DFT results

| crystal | system | functional | remark | charge-state transition level (+/0) referenced to the VBM [eV] | shift per unit pressure of the (+1/0) defect level measured from the valence band edge, E_T − E_V [meV/GPa] | pressure coefficient of the depth of the (+1/0) charge transition level below the conduction band edge [meV/GPa] |
|---|---|---|---|---|---|---|
| low quartz (SiO2) | Cu–N complex (Cu_i–N_O), ground-state configuration in each charge state | r2SCAN | not checked against measurements | 2.16 | 18 | 75 |